Crystal & Space group & Functional & Density of states within about 0.4 eV of the Fermi level [states/eV per atom] \\
\hline
Sr$_2$IrCu$_3$Ga$_4$ & #115 & LDA & 0.493 \\